DFT results

1. ilmenite-type zinc metastannate [R-3, #148]: r²SCAN energy separation to the next conduction band at the CBM 4.09 eV, minimum energy spacing between the highest and second-highest valence bands near the band edge 0.00 eV, mh* along the lightest direction 2.25 mₑ, maximum eigenvalue of the hole effective-mass tensor 4.73 mₑ, magnitude of the exchange splitting of the valence band edge 0.00 eV, energy separation to the next band at the valence band maximum 0.36 eV
2. 1:2 ordered perovskite barium magnesium niobate, start: r²SCAN: GW (G0W0 from r2SCAN) calculated energy gap 4.69 eV